Calculated properties

According to r2SCAN+rVV10, Ni2MnTe6 [C2/m] has a nickel 3d density of states at the Fermi energy per eV per nickel atom of 0.38, a manganese 3d density of states at the Fermi energy per eV per manganese atom of 0.41, a tellurium 5s density of states at the Fermi energy per eV per tellurium atom of 0.013 and a tellurium 5p density of states at the Fermi energy per eV per tellurium atom of 0.52.
At the r2SCAN meta-GGA level, In1 Sc2 [P-62m] shows a scandium 3d density of states at the Fermi energy per eV per scandium atom of 0.84, an indium 5s density of states at the Fermi energy per eV per indium atom of 0.012 and an indium 5p density of states at the Fermi energy per eV per indium atom of 0.18.
According to r2SCAN meta-GGA, Ir1 Nb6 W1 [Amm2] has a niobium 4d density of states at the Fermi energy per eV per niobium atom of 0.46, a tungsten 5d density of states at the Fermi energy per eV per tungsten atom of 0.38 and an iridium 5d density of states at the Fermi energy per eV per iridium atom of 0.26.
According to r2SCAN+rVV10, Au1 Sr1 Te3 V1 [P21/m] has a strontium 4d density of states at the Fermi energy per eV per strontium atom of 0.11, a gold 5d density of states at the Fermi energy per eV per gold atom of 0.16, a vanadium 3d density of states at the Fermi energy per eV per vanadium atom of 1.87, a tellurium 5s density of states at the Fermi energy per eV per tellurium atom of 0.006 and a tellurium 5p density of states at the Fermi energy per eV per tellurium atom of 0.40.